Computed values

Crystal; Space group; Case; Functional; Cell volume per atom [Å³ per atom]
AgCa2LiCl6; R3, #146; -; DFT-r2SCAN; 24.5
CdAg2GeSeTe3; Aem2, #39; ordering with Cm symmetry, 42% of pairs unlike; DFT-PBEsol; 29.8